{"formula": "matlockite-type SrFCl", "sg": "P4/nmm", "case": "Se substituting for Cl, 1 in 8", "xc": "PBEsol+D3(BJ)", "cell spin magnetic moment [Bohr magnetons]": 1, "highest spin magnetic moment among all atomic sites [Bohr magnetons]": 0.638}